[hybrid DFT (HSE06)] θ-Al2O3 (C2/m), N on O's site, charge +2, spin 1/2, on the O site with 3 Al at a mean 1.83 Å, about C1 symmetry, nucleus: O with 3 Al at 1.76 to 1.87 Å, 2.56 Å from the atom with the most spin: principal component of A(¹⁷O) with the smallest absolute value = -2.79 MHz, ¹⁷O A-tensor eigenvalue of intermediate magnitude = -2.85 MHz, principal component of A(¹⁷O) with the largest absolute value = -16.8 MHz, core contribution to the ¹⁷O Fermi contact term = 3.40 MHz
[hybrid DFT (HSE06)] α-quartz SiO2 (P3221), Nb on Si's site, charge 0, spin 1/2, about C2 symmetry, nucleus: O with 1 Si at 1.61 Å and 1 Nb at 1.90 Å, 1.9 Å from the atom with the most spin, mean of 2 alike: principal component of A(¹⁷O) with the smallest absolute value = 7.89 MHz, ¹⁷O A-tensor eigenvalue of intermediate magnitude = -8.70 MHz, principal component of A(¹⁷O) with the largest absolute value = 10.1 MHz, core contribution to the ¹⁷O Fermi contact term = 2.78 MHz
[hybrid DFT (HSE06)] m-ZrO₂, Cu replacing Zr, charge +1, spin 1, about C1 symmetry, nucleus: O with 2 Zr at 2.07 to 2.10 Å and 1 O at 2.30 Å, 2.72 Å from the atom with the most spin (remark: a lower, rearranged state exists): principal component of A(¹⁷O) with the smallest absolute value = 33.8 MHz, ¹⁷O A-tensor eigenvalue of intermediate magnitude = 35.0 MHz, principal component of A(¹⁷O) with the largest absolute value = -138 MHz, core contribution to the ¹⁷O Fermi contact term = 49.8 MHz
[hybrid DFT (HSE06)] InGaZnO4 (P2/m), N on O's site, Ga and Zn ordered in rows, charge +1, spin 1, on the O site with 2 Ga and 2 Zn at a mean 1.99 Å, about Cs symmetry, nucleus: O with 1 Zn at 1.97 Å and 3 In at 2.17 to 2.18 Å, 2.84 Å from the atom with the most spin, mean of 2 alike (remark: this charge is never the stable one): principal component of A(¹⁷O) with the smallest absolute value = -2.48 MHz, ¹⁷O A-tensor eigenvalue of intermediate magnitude = -2.96 MHz, principal component of A(¹⁷O) with the largest absolute value = -22.7 MHz, core contribution to the ¹⁷O Fermi contact term = 5.72 MHz